First-principles data

According to RPBE on rescaled r²SCAN geometries, (111) cleavage with Cu replacing Pt atoms at the fracture plane in cubic platinum (space group No. 225) (3.72 Cu per nm² or 1 per 4 primitive cells of the plane, neutral cell, cut between atomic planes 2.27 Å apart) (remark: the same calculation in r2SCAN missed its lab check) has a change in the relaxed work of separation per Cu atom (its segregation energy from the crystal to the new surface, negative if it embrittles) of 0.34 eV and a relative change in the relaxed work of separation (from the pure crystal's) of 7.7 %.